Simulation summary

product adduct in the gas-phase ligand-exchange reaction of GaHF$_{2}$ with BH$_{3}$ to give GaH$_{2}$F and BH$_{2}$F, singlet state by ωB97X-D3(BJ) → B-F internuclear distance for the bond formed in going from reactants to products 1.53 Å, Mayer bond order of the B–F bond formed in the reaction 0.65